With r2SCAN, we obtain for LaNiCuZn2 (space group Imm2) an electrons per atom (filled shells, La 5d) of 2.6, a band centre from the Fermi level (filled shells, La 5d) of -2.38 eV, an electrons per atom (filled shells, La 4f) of 0.2, a band centre from the Fermi level (filled shells, La 4f) of -1.60 eV, an electrons per atom (filled shells, Ni 3d) of 9.0 and a band centre from the Fermi level (filled shells, Ni 3d) of -1.71 eV. With r2SCAN, we obtain for Hf3Fe4Al (space group P4/mmm, tetragonal) a field gradient Vzz (Al) of -0.30 ×10²¹ V/m², a field gradient's asymmetry (Al) of 0.00, a quadrupole coupling size (Al) of 1.05 MHz and a highest NQR line (Al) of 0.316 MHz. Calculations on Cr2VS4 (space group Cm, monoclinic) with r2SCAN yield a mean Bader charge (Cr) of 1.36 e, a mean Bader charge (V) of 1.38 e and a mean Bader charge (S) of -1.03 e. With r2SCAN, we obtain for Sr2Mg3Si4 (space group C2/m, monoclinic) an elastic constant (C11) of 105 GPa, an elastic constant (C12) of 28.7 GPa, an elastic constant (C13) of 31.2 GPa, an elastic constant (C22) of 109 GPa, an elastic constant (C23) of 24.8 GPa and an elastic constant (C33) of 119 GPa.